Crystal; System; Method; Remark; Result
bare Ge(100), with buckled dimers (p(2×2)); reaction GaMe3 → GaMe2* + Me* (dissociative adsorption), 1.28 nm² surface cell; r²SCAN+rVV10; not checked against measurements; "adsorption energy before reaction (negative if bound) -0.53 eV; reaction energy (from the separated reactants to the product) -2.06 eV; reaction energy (from the separated reactants to the product, at the best site found) -2.12 eV"
Si(111), with one OH on each top Si atom; reaction O-H* + Ti(NMe2)4 → O-Ti(NMe2)3* + HNMe2 (first ligand exchange), 1.15 nm² cell; HSE06-D3(BJ)//r²SCAN+rVV10 with a ωB97M-V cluster correction; not checked against measurements; "adsorption energy before reaction (negative if bound) -0.74 eV; reaction energy (from the separated reactants to the separated products) -1.33 eV; reaction energy (from the separated reactants to the adsorbed products, before desorption) -1.79 eV; desorption energy of the gaseous product 0.46 eV"
adsorbate-free GaN(10-10); "reaction NH3(g) → NH2* + H* (dissociative adsorption; NH2 goes to the In atom and H to the N atom) at two bonded surface atoms (bare In and bare N), 1.32 nm² surface cell"; ωB97M-V//r²SCAN+rVV10; not checked against measurements; "adsorption energy before reaction (negative if bound) -1.70 eV; reaction energy (from the separated reactants to the product) -2.18 eV"
α-quartz SiO2(10-10) with 7.6 vicinal silanols per nm²; "etch step (*O)2Si(OH)2 + H2O(g) → (*O)Si(OH)3 + *OH (H2O breaking the Si-O back bond; once the site has reacted with 1 H2O), 1.31 nm² cell"; HSE06-D3(BJ)//r²SCAN+rVV10 with a CCSD(T) cluster correction; not checked against measurements; "adsorption energy before reaction (negative if bound) -0.63 eV; reaction energy (from the separated reactants to the product) 0.09 eV"